DFT results

| compound | system | theory | result |
|---|---|---|---|
| gaseous HfF(NMe2)2⁺ | singlet, cation of: bis(dimethylamido)fluorohafnium | ωB97X-D3(BJ) | Hf–F distance 1.899 angstrom; center–ligand internuclear distance R(Hf–N) 1.967 angstrom; F–Hf–N angle 115 °; N–Hf–N angle 116 ° |
| gaseous HfF2(OH)2 | - | PBE0-D3(BJ) | central-atom-to-ligand Hf-F distance 1.904 angstrom; central-atom-to-ligand Hf-O distance 1.900 angstrom; IAO atomic charge at the Hf centre 1.81 e; q(Hf) of the central atom from Bader analysis 2.77 e |